Computed values

Compound & Theory & Nb-O bond length to the leaving ligand in the reactant [angstrom] & Σ(Wiberg-Mayer bond orders) to the leaving ligand & Inverse compliance constant of the breaking bond [N/m] & Σq_Bader over the atoms of the leaving ligand, reactant state [e] & ΔE$_{elec}$ for dissociation into unrelaxed fragments [kJ mol⁻¹] \\
\hline
gas-phase reaction NbO(OEt)3 → NbO(OEt)2 + OEt & PBE0-D3(BJ) & 1.891 & 0.92 & 373 & -0.58 & 469 \\